DFT results

According to r2SCAN, a (10-10)-oriented AlGa<sub>2</sub>Sc surface (P-3m1) has a γ<sub>surf</sub> of 1.2 J/m2.
According to r2SCAN, PbCu<sub>4</sub>Ti<sub>2</sub> (Cmcm) has a heat of formation of 0.1 eV atom⁻¹.
At the r2SCAN's harmonic phonons level, monticellite (calcium magnesium orthosilicate) (Pnma) shows a zero-point renormalization of the band gap at fixed lattice parameters (r2SCAN phonons) of -665 meV and an electron–phonon band gap shift at 300 K from r2SCAN phonons, excluding thermal expansion of -785 meV.
At the r2SCAN level, AlRb<sub>3</sub>O<sub>3</sub> (P-1) shows a magnetic moment per atom of 0.0 μB/atom.
According to r2SCAN, NaCa2Ta3O10 (P21) has a heat of formation of -3.2 eV atom⁻¹.
According to r2SCAN, K8Zn11GeS16 (C2) has a theoretical energy gap of 2.5 eV.
According to RPBE, Ta<sub>3</sub>Ti<sub>5</sub>N<sub>8</sub> (Im-3m) (compare: mixture) has a GGA-RPBE atomic volume of 10.24 Å³ per atom and a RPBE formation energy of -1.230 eV atom⁻¹.
At the r2SCAN level, Ir<sub>2</sub>RuCsAs<sub>3</sub> (C2) shows a magnetic moment per atom of 0.0 μB/atom.
According to r2SCAN, a (11-20)-oriented Sn<sub>3</sub>Hg<sub>2</sub>IrNa<sub>3</sub> surface (P-62m) has a γ<sub>surf</sub> of 0.5 J/m2.
According to r2SCAN+U ΔSCF, scaled to measurement, monoclinic lutetia has an est. first 4f-to-5d transition energy of Ce(III) in absorption of 2.64 eV.
At the r2SCAN+rVV10 level, a (3 1 1)-oriented ordered Cd<sub>0.5</sub>Zn<sub>0.5</sub>In<sub>2</sub>Se<sub>2</sub>S<sub>2</sub> surface (F-43m) shows a γ<sub>surf</sub> of 0.6 J/m2.
According to r2SCAN+rVV10, AgNa<sub>7</sub>Te<sub>4</sub> (P-43m) has a V/N of 30 Å³ per atom.